Calculated properties

HSE06+D3 run on YAsS4 (P-1), 2D form, layer count 2 finished: mean nearest-neighbour (NN) spacing = 2.247 Å, thickness between the outermost atoms = 12.37 Å, avg. interlayer spacing = 7.075 Å